Mg2Ni3O8 [C2/m], Rh substituting for Ni (site 1 of 2), 1 in 6 | hybrid DFT (HSE06) | theoretical width of the largest electronic gap close to EF: 1.853 eV | theoretical occupied-unoccupied gap: 1.853 eV | cell spin magnetic moment: 1 μB | max. atomic spin moment ms: 0.645 μB
In2Ga2AlAs5 [I-4m2], neutral As-on-In antisite, 30-atom cell | DFT (PBEsol) | theoretical width of the largest electronic gap close to EF: 0.218 eV | theoretical occupied-unoccupied gap: 0.218 eV
ordered Mg0.5Cd0.25Hg0.25Te [Amm2], Bi atom occupying a Te lattice site (next to 1 Cd, 1 Hg and 2 Mg), site fraction 1/16 | r2SCAN+D3(BJ)-ATM | theoretical width of the largest electronic gap close to EF: 0.924 eV | theoretical occupied-unoccupied gap: 0.000 eV
Na5MoNO4 [Cmcm] | B3PW91 | theoretical width of the largest electronic gap close to EF: 4.404 eV | theoretical occupied-unoccupied gap: 4.404 eV